{"formula": "MgZnO2", "sg": "Pmn21", "xc": "SevenNet-l3i5 (machine-learned potential)", "cell volume per atom [Å^3/atom]": 12.3}